r²SCAN run on Sc5Mg2Fe2 (#64) finished: DOS at the Fermi level = 0.70 per eV per atom
r²SCAN run on Y6IrSe5 (#12) finished: plasma energy = 1.98 eV, √⟨v_F²⟩ = 2.54 ×10⁵ m/s, interconnect figure of merit ρλ = 33.6 ×10⁻¹⁶ Ω m², lowest plasma frequency ω_p = 1.58 eV, max. plasma freq. = 2.17 eV, resistivity–mean free path product along the best axis = 27.5 ×10⁻¹⁶ Ω m²
r²SCAN run on Zr2Ir5AlB2 (#127) finished: interband imaginary permittivity ε″ at 0.5 eV = 27, interband imaginary permittivity ε″ at 0.75 eV = 28, interband imaginary permittivity ε″ at 1 eV = 16, interband imaginary permittivity ε″ at 1.25 eV = 13, interband imaginary permittivity ε″ at 1.5 eV = 12, interband imaginary permittivity ε″ at 2 eV = 16
r²SCAN run on MgZrSn (#62) finished: interband imaginary permittivity ε″ at 0.5 eV = 47, interband imaginary permittivity ε″ at 0.75 eV = 31, interband imaginary permittivity ε″ at 1 eV = 28, interband imaginary permittivity ε″ at 1.25 eV = 27, interband imaginary permittivity ε″ at 1.5 eV = 23, interband imaginary permittivity ε″ at 2 eV = 17